Calculated properties

formula	symmetry	case	method	remark	result
TlNiGaF6	P312	-	PBEsol	-	magnetic moment per atom 0.22 μB/atom
orthorhombic AsIn₅PSb₃	Imm2	neutral Sb vacancy defect (VSb) (site 1 of 3), cell size N_atoms = 30	HSE06	-	calculated widest gap in the density of states around E_F 0.426 eV; calculated ε(lowest unoccupied) − ε(highest occupied) 0.000 eV
cubic FeNiO₆Sr₂	Fm3̄m	neutral Fe vacancy defect (VFe), supercell size: 40 atoms, reference: pure elements	HSE06	doubtful: it includes the strain energy of another functional's geometry	ΔE_f 10.38 eV
(100) tetragonal CdPbSe₄Zn₂ surface	I4̄	film thickness 15.3 Å	HSE06	-	calculated bandgap energy 2.24 eV